First-principles data

As on Ga's site near the interface of Al2O3 on As-terminated GaAs(001), 5.2 Å into the GaAs from interface 2, the lower As-terminated (001) face of GaAs against Al2O3, at a site bonded to 4 As by DFT-HSE06 (remark: one site in one model; shallow levels aren't counted) -> stable charge state q at EF = EV (GaAs) 2 e, charge state with the lowest formation energy for EF at the CBM of GaAs 0.00 e